Calculations on wurtzite AlN with Mg on 4.17% of the cation sites and Ta on 2.08% of the cation sites (stress-free, one quasi-random Al45Mg2TaN48 cell) with r2SCAN yield a piezoelectrically stiffened longitudinal sound velocity along the c axis of 10.51 km/s.

With PBEsol, we obtain for Ti-doped wurtzite ZnO with Ti on 4.17% of cation sites and charge-compensating vacancies on 4.17% of cation sites (stress-free, Zn44Ti2O48 SQS supercell, one configuration) (remark: not checked against measurements) a piezoelectrically stiffened longitudinal sound velocity along the c axis of 5.98 km/s.